DFT results

| compound | case | method | remark | relative enthalpy ΔH at 298 K (isolated reactants taken as zero) [kJ mol⁻¹] |
|---|---|---|---|---|
| the reactant complex of the gas-phase protolysis TaI5 + (CH3)2NNH2 → Ta(CH3N(CH3)NH)I4 + HI | singlet | ωB97M-V//ωB97X-D3(BJ) | not checked against measurements | -107.9 |
| reactant complex of the gas-phase oxidative addition Rh(C2H4)(acac) + HF → RhH(C2H4)(acac)F | singlet; acac: acetylacetonate | PBE0-D3(BJ)//ωB97X-D3(BJ) | not checked against measurements | -52.9 |
| reactant complex of the gas-phase protolysis Rh(hfac)(CO)2 + N2H4 → Rh(NH2NH)(CO)2 + Hhfac | singlet; Hhfac: hexafluoroacetylacetone (enol), hfac: hexafluoroacetylacetonate | PW6B95-D3(BJ)//ωB97X-D3(BJ) | not checked against measurements | -27.4 |
| intermediate in the gas-phase ligand-exchange reaction Co(CH$_2$CHCH$_2$)(CO)$_3$ + BCl$_3$ → CoCl(CO)$_3$ + BCl$_2$CH$_2$CHCH$_2$ | singlet, with both the old and the new bonds | PBE0-D3(BJ)//ωB97X-D3(BJ) | not checked against measurements | -17.8 |
| reactant complex of the gas-phase ligand exchange Ni(acac)2 + Al(CH3)2Cl → Ni(acac)Cl + Al(acac)(CH3)2 | triplet; acac: acetylacetonate | PW6B95-D3(BJ)//ωB97X-D3(BJ) | not checked against measurements; a ground state's spin is unsure | -126.9 |
| product complex of the gas-phase protolysis MoHCp(CO)3 + HI → MoHI(CO)3 + CpH | singlet | PW6B95-D3(BJ)//ωB97X-D3(BJ) | not checked against measurements | 26.9 |
| post-reaction complex of the gas-phase protolysis ZrH$_2$Cl$_2$ + H$_2$ → ZrH$_3$Cl + HCl | singlet | PW6B95-D3(BJ)//ωB97X-D3(BJ) | not checked against measurements | 179.6 |
| intermediate of the gas-phase ligand exchange Ta(N(CH3)2)5 + AlH(CH3)2 → TaH(N(CH3)2)4 + Al(N(CH3)2)(CH3)2 | singlet, with both the old and the new bonds | PW6B95-D3(BJ)//ωB97X-D3(BJ) | not checked against measurements | -153.1 |
| the reactant complex of the gas-phase abstraction Al(CH3CH(CH3)O)(CH3)2 + NH2 → Al(CH3CH(CH3)O)(CH2)(CH3) + NH3 | doublet | PW6B95-D3(BJ)//ωB97X-D3(BJ) | not checked against measurements | -124.0 |
| product-side complex on the gas-phase ligand-exchange pathway from MoO$_2$(C$_2$H$_5$)Br + Zn(C$_2$H$_5$)$_2$ to MoO$_2$(C$_2$H$_5$)$_2$ + Zn(C$_2$H$_5$)Br | singlet | ωB97M-V//ωB97X-D3(BJ) (ωB97X-V for some structures) | not checked against measurements | -114.1 |
| reactant adduct in the vapor-phase protolysis step W(OH)2Cl4 + H2O → W(OH)3Cl3 + HCl | singlet state | PW6B95-D3(BJ)//ωB97X-D3(BJ) | not checked against measurements | -46.3 |
| reactant complex of the gas-phase reaction MoCp2 + B(OH)(OSiH3)2 → MoH(OB(OSiH3)2)Cp2 | triplet; second reactant: a molecular model of boron's hydroxyl; surface modeled: silica | PBE0-D3(BJ)//ωB97X-D3(BJ) | not checked against measurements | -30.6 |
| product complex of the gas-phase abstraction Pt(CH3)3Cp + O → Pt(CH2)(CH3)2Cp + OH | triplet | ωB97M-V//ωB97X-D3(BJ) | not checked against measurements | -38.4 |
| encounter complex for gas-phase conversion of TiH$_3$Cl and AlH$_3$ into TiH$_4$ and AlH$_2$Cl by ligand exchange | singlet | PW6B95-D3(BJ)//ωB97X-D3(BJ) | not checked against measurements | -190.7 |
| encounter complex of WO$_2$Cl$_2$ and GeH$_2$ preceding the gas-phase insertion that yields WO$_2$(GeH$_2$Cl)Cl | singlet | ωB97M-V//ωB97X-D3(BJ) | not checked against measurements | -90.9 |
| product complex of the gas-phase silylation Sc(Me-amd)3 + SiH4 → Sc(Me-amd)2(SiH3) + HMe-amd | singlet; HMe-amd: N,N'-dimethylacetamidine, Me-amd: N,N'-dimethylacetamidinate | r2SCAN-D4//ωB97X-D3(BJ) | not checked against measurements | 65.0 |
| product complex (PC) of the gas-phase protolysis reaction PtF$_6$ + HN(CH$_3$)$_2$ → Pt(N(CH$_3$)$_2$)F$_5$ + HF | triplet | r2SCAN-D4//ωB97X-D3(BJ) | not checked against measurements; strong spin-orbit coupling is left out | -285.7 |
| reactant complex of the gas-phase insertion Ni(tmeda)Cl2 + SiCl2 → Ni(SiCl3)(tmeda)Cl | triplet; tmeda: tetramethylethylenediamine | PW6B95-D3(BJ)//ωB97X-D3(BJ) | not checked against measurements | -99.5 |
| prereaction complex for gas-phase formation of Cu(CH$_3$CH$_2$O) and HCl from CuCl and CH$_3$CH$_2$OH by protonolysis | singlet | PBE0-D3(BJ)//ωB97X-D3(BJ) | not checked against measurements | -122.3 |
| product complex (PC) of MoO$_2$Br$_2$(g) + Si(NH$_2$)$_3$(g) → MoOBr$_2$(g) + Si(O)(NH$_2$)$_3$(g) | doublet; second reactant: a molecular model of a K centre, which is a threefold Si with an unpaired electron; surface modeled: silicon nitride | r2SCAN-D4//ωB97X-D3(BJ) | not checked against measurements | -325.0 |
| prereaction complex for gas-phase formation of Hf(NH$_2$)$_2$Cl$_2$ and HCl from Hf(NH$_2$)Cl$_3$ and NH$_3$ by protonolysis | singlet | ωB97M-V//ωB97X-D3(BJ) | not checked against measurements | -93.3 |
| reactant complex of the oxidative addition Ir(Me-amd)(CO) + H$_2$O → IrH(Me-amd)(OH)(CO) in the gas phase | singlet; Me-amd: N,N'-dimethylacetamidinate | PW6B95-D3(BJ)//ωB97X-D3(BJ) | not checked against measurements | -96.1 |
| reactant-side complex of gas-phase oxygen transfer IrCl3 + N2O → IrOCl3 + N2 | triplet state | PW6B95-D3(BJ)//ωB97X-D3(BJ) | not checked against measurements; strong spin-orbit coupling is left out | -33.2 |
| the reactant complex of the gas-phase abstraction Sc(N(CH3)2)3 + CH3 → Sc(CH3NCH2)(N(CH3)2)2 + CH4 | doublet | PBE0-D3(BJ)//ωB97X-D3(BJ) | not checked against measurements | -77.6 |